Crystal	Symmetry	System	Functional	Lattice constant a [Å]	Lattice constant b [Å]	Lattice constant c [Å]	Density [g/cm³]	Mean distance to the nearest neighbour [Å]	Shortest distance from Ca to its first shell of neighbours [Å]
ordered Sr0.5Ca0.5P2	C2	pressure: 3 GPa	r²SCAN	6.581	5.438	7.370	3.300	2.438	2.828